Computed values

## Y2InGa [Amm2]
PET-OMAD-S (machine-learned potential) results
remark: without LO-TO splitting
top zone-centre optical mode: 188 1/cm

## Ga3AlP2Sb2 [P3m1]
DFT-PBEsol results
softest optical mode frequency at q = 0 (negative if unstable): 39.45 1/cm